Calculated properties

In₂AlGaO₆ in R3, no. 146 | r2SCAN | volume per atom: 10.8 Å^3/atom
GaBN2 in R3m | PET-OMAD-S (machine-learned potential) | volume per atom: 8.6 Å^3/atom